First-principles data

We ran r2SCAN on a freestanding 0.69-nm-thick (100)-oriented thin film of NbAs (niobium monoarsenide) (I41md, #109) (4 atomic layers, with 2.4 N atoms/nm² adsorbed in an ordered layer on the top face) (remark: not checked against measurements; magnetic here, unlike the bulk, perhaps spuriously; for the clean film: not relaxed again in its lowest spin state) and found that its adsorption energy per N atom (against ½ N2, negative if bound, without zero-point energy) is -2.88 eV.
We ran LAK on r2SCAN geometries on a Zn atom (bonded to 4 O; to 3 O without the defect; 3.40 Å from the defect) at an O vacancy holding one H (charge +1; as H on metal; the missing O was bonded to 2 In and 2 Zn; nearest metals Zn at 1.5 Å, In at 2.2 Å, In at 2.3 Å, Zn at 2.3 Å and Zn at 3.4 Å) in amorphous In-Ga-Zn oxide (In:Ga:Zn = 3:1:1) (remark: such values missed their lab check; a learned potential made the glass) and found that its quadrupole coupling C_Q of ⁶⁷Zn is 32.2 MHz.
When Hg_Sn in rutile tin(IV) oxide (net spin 1 μB at charge -1 and 0 μB at charge -2) is calculated with r2SCAN (remark: such energies were too low in their lab check), the vertical photoionization energy (electron release from charge -2) is 0.85 eV and the vertical emission energy if radiative (hole capture at charge -2) is 0.93 eV.
We ran HSE06 ΔSCF on r2SCAN+rVV10 geometries on an F atom (bonded to W, and to Ga of the surface; F-W 2.17 Å, F-surface Ga 1.92 Å) of intact adsorbed WF6 on pristine GaN (10-10) facet (coverage 1.01 per nm²) (remark: not checked against measurements; partly dissociated, with a bond stretched by over 18%) and found that its core-level F 1s binding-energy shift (relative to F bonded to W in gaseous WF6) is -3.48 eV.